Calculated properties

[DFT-PBEsol] Fe₂Co₅Cu₃ [P3m1], on the lattice of Fe2Co5Pd3: mean distance to the nearest neighbour = 2.512 Å, mean distance from the Cu site to its 12 nearest neighbours = 2.598 Å
[DFT (LDA)] monoclinic GaAlO₃ [C2/m], +4.5% shear strain between [001] and [010]: mean distance to the nearest neighbour = 1.832 Å, shortest distance from Al to its first shell of neighbours = 1.840 Å, longest distance from Al to its first shell of neighbours = 2.027 Å
[DFT (r2SCAN)] SrPbHf₂O₆ [P4/mmm], on the lattice of SrPbTi2O6: mean distance to the nearest neighbour = 2.121 Å, mean distance from the Hf site to its 6 nearest neighbours = 1.964 Å
[DFT (r2SCAN)] Co₃Zn₂O₈ [P6₃mc], +1% biaxial strain in the (0001) plane, other dimensions held: mean distance to the nearest neighbour = 1.882 Å, shortest distance from Co to its first shell of neighbours = 1.824 Å, longest distance from Co to its first shell of neighbours = 1.942 Å
[DFT-PBE] SnGe₃ [R3m], +3% shear strain between [0001] and [1-100]: mean distance to the nearest neighbour = 2.545 Å, shortest distance from Ge to its first shell of neighbours = 2.494 Å, longest distance from Ge to its first shell of neighbours = 2.692 Å
[DFT-PBE] TaVC₂ [P6̄m2], +2% uniaxial strain along [0001], other dimensions held: mean distance to the nearest neighbour = 2.153 Å, shortest distance from Ta to its first shell of neighbours = 2.232 Å, longest distance from Ta to its first shell of neighbours = 2.232 Å
[DFT-PBEsol] Ca₂HfMnBi₄ [P4̄m2], +1.5% biaxial strain in the (001) plane, other dimensions held: mean distance to the nearest neighbour = 3.082 Å, shortest distance from Mn to its first shell of neighbours = 2.903 Å, longest distance from Mn to its first shell of neighbours = 3.164 Å
[DFT-PBEsol] MoSe₂, atomically thin sheet: mean distance to the nearest neighbour = 2.517 Å, height between the outermost atoms = 3.330 Å, lattice constant a = 3.270 Å, mean distance from the Se site to its 3 nearest neighbours = 2.517 Å
[DFT-PBEsol] Cu₂TlTe₂ [I4/mmm], on the lattice of Cu2TlSe2: mean distance to the nearest neighbour = 2.685 Å, mean distance from the Te site to its 4 nearest neighbours = 2.548 Å
[DFT-PBEsol] BiSbTe₃, atomically thin sheet, +0.75% biaxial strain in its plane: mean distance to the nearest neighbour = 3.029 Å, height between the outermost atoms = 7.410 Å, shortest distance from Bi to its first shell of neighbours = 3.049 Å, longest distance from Bi to its first shell of neighbours = 3.212 Å
[DFT (r2SCAN)] Au₃Cu₅Sb₈ [P3̄m1], +2% biaxial strain in the (0001) plane, other dimensions held: mean distance to the nearest neighbour = 2.705 Å, shortest distance from Au to its first shell of neighbours = 2.675 Å, longest distance from Au to its first shell of neighbours = 2.916 Å
[DFT-PBEsol] HfMn₃Fe₃Ge₆ [P2], +2% uniaxial strain along [100], other dimensions held: mean distance to the nearest neighbour = 2.495 Å, shortest distance from Ge to its first shell of neighbours = 2.459 Å, longest distance from Ge to its first shell of neighbours = 2.721 Å
[DFT-PBEsol] Pd₃Au₃Sn₂ [Pmm2], on the lattice of Pd3Cu3Sn2: mean distance to the nearest neighbour = 2.699 Å, mean distance from the Au site to its 12 nearest neighbours = 2.765 Å
[DFT-PBEsol] TaAsCl, atomically thin sheet, +0.8% uniaxial strain along a shortest lattice vector (remark: doubtful: the cells may differ in a second way, such as a distortion that only some of them made, so their differences needn't come from the stated change): mean distance to the nearest neighbour = 2.565 Å, height between the outermost atoms = 3.805 Å, shortest distance from As to its first shell of neighbours = 2.708 Å, longest distance from As to its first shell of neighbours = 2.711 Å, transverse strain in the plane = -1.803 %
[DFT-PBEsol] MgCdAl₄O₈ [F4̄3m], on the lattice of MgZnAl4O8: mean distance to the nearest neighbour = 1.909 Å, mean distance from the Cd site to its 4 nearest neighbours = 2.029 Å
[rev-vdW-DF2] Sn₃SO₆ [Cmcm], on the lattice of Pb3SO6: mean distance to the nearest neighbour = 1.868 Å, mean distance from the Sn site to its first shell of neighbours = 2.286 Å
[DFT-PBEsol] Ag2AuSn [P3m1], +1.5% biaxial strain in the (0001) plane, other dimensions held: mean distance to the nearest neighbour = 2.893 Å, shortest distance from Ag to its first shell of neighbours = 2.845 Å, longest distance from Ag to its first shell of neighbours = 3.115 Å
[DFT (r2SCAN)] Sc₂In₃AlN₆ [Fmmm], +0.75% shear strain between [010] and [001]: mean distance to the nearest neighbour = 2.191 Å, shortest distance from In to its first shell of neighbours = 2.259 Å, longest distance from In to its first shell of neighbours = 2.283 Å
[DFT-PBEsol] hexagonal Laves phase HfAl₂, +1.6% biaxial strain in the (0001) plane, other dimensions held: mean distance to the nearest neighbour = 2.763 Å, shortest distance from Al to its first shell of neighbours = 2.575 Å, longest distance from Al to its first shell of neighbours = 2.718 Å
[DFT-PBEsol] PdPtGeSi [Pmm2], on the lattice of PdNiGeSi: mean distance to the nearest neighbour = 2.450 Å, mean distance from the Pt site to its 10 nearest neighbours = 2.633 Å
[DFT (r2SCAN)] PdNi₃GeSi₃ [Pm], +2% biaxial strain in the (100) plane, other dimensions held: mean distance to the nearest neighbour = 2.329 Å, shortest distance from Ge to its first shell of neighbours = 2.432 Å, longest distance from Ge to its first shell of neighbours = 2.751 Å
[r²SCAN+D3(BJ)] NbMo₂S₃Se₃ [P3m1], +2.25% biaxial strain in the (0001) plane, other dimensions held: mean distance to the nearest neighbour = 2.486 Å, shortest distance from Nb to its first shell of neighbours = 2.463 Å, longest distance from Nb to its first shell of neighbours = 2.592 Å
[DFT-PBE] Cs₂Zn₃N₂Se [P6/mmm], on the lattice of Cs2Zn3N2S: mean distance to the nearest neighbour = 2.484 Å, mean distance from the Se site to its 6 nearest neighbours = 3.632 Å
[DFT-PBEsol] SnWO₅ [Pmn2₁], on the lattice of TiWO5: mean distance to the nearest neighbour = 1.858 Å, mean distance from the Sn site to its first shell of neighbours = 1.917 Å
[DFT (r2SCAN)] MgZn₂Te₃ [P3m1], +1.6% biaxial strain in the (11-20) plane, other dimensions held: mean distance to the nearest neighbour = 2.699 Å, shortest distance from Mg to its first shell of neighbours = 2.767 Å, longest distance from Mg to its first shell of neighbours = 2.844 Å
[DFT-PBEsol] W₃GeSi₅ [Cm], -3% biaxial strain in the (010) plane, other dimensions held: mean distance to the nearest neighbour = 2.528 Å, shortest distance from Ge to its first shell of neighbours = 2.555 Å, longest distance from Ge to its first shell of neighbours = 2.622 Å
[DFT-PBE] Ca2ZrSnO6 [Amm2], on the lattice of Ca2TiSnO6: mean distance to the nearest neighbour = 2.050 Å, mean distance from the Zr site to its 5 nearest neighbours = 2.006 Å
[DFT (r2SCAN)] IrPdSi₂ [Pmn2₁], +3% biaxial strain in the (001) plane, other dimensions held: mean distance to the nearest neighbour = 2.419 Å, shortest distance from Ir to its first shell of neighbours = 2.434 Å, longest distance from Ir to its first shell of neighbours = 3.035 Å
[DFT-PBE] stannite Cu2CdSnSe4 [I-42m], on the lattice of Cu2ZnSnSe4: mean distance to the nearest neighbour = 2.449 Å, mean distance from the Cd site to its 4 nearest neighbours = 2.632 Å
[DFT-PBEsol] Pb₂ZrSnO₆ [P4mm], -2.25% biaxial strain in the (100) plane, other dimensions held: mean distance to the nearest neighbour = 2.118 Å, shortest distance from Zr to its first shell of neighbours = 1.982 Å, longest distance from Zr to its first shell of neighbours = 2.122 Å
[rev-vdW-DF2] GeBiSbS4 [R3m], on the lattice of GeBiSbSe4: mean distance to the nearest neighbour = 2.723 Å, mean distance from the S site to its first shell of neighbours = 2.887 Å
[DFT (r2SCAN)] Rb₂LiVS₄ [Fddd], on the lattice of Cs2LiVS4: mean distance to the nearest neighbour = 2.539 Å, mean distance from the Rb site to its 8 nearest neighbours = 3.697 Å